Calculated properties

Compound & System & Theory & Remark & Fermi level position above the Si$_{0.5}$Ge$_{0.5}$ VBM where the stable charge state changes between 0 and -1 [eV] & Fermi level position above the Si$_{0.5}$Ge$_{0.5}$ VBM where the stable charge state changes between -1 and -2 [eV] \\
\hline
a Si vacancy near the interface of SiO2 on relaxed Si0.5Ge0.5(001) & 8.9 Å into the Si0.5Ge0.5 from interface 2, at a site bonded to 2 Ge + 2 Si & TASK & one site in one model; not converged with the cell's size; the same calculation in HSE06 missed its lab check & 0.19 & 0.34 \\